DFT results

According to optPBE-vdW, Fe3Te8 (R-3) has a DOS within ~0.4 eV of E_F of 0.724 states/eV per atom, a spin polarisation of the electronic states near the Fermi level of -45.22 % and a highest spin moment of any atom of 0.681 μ_B.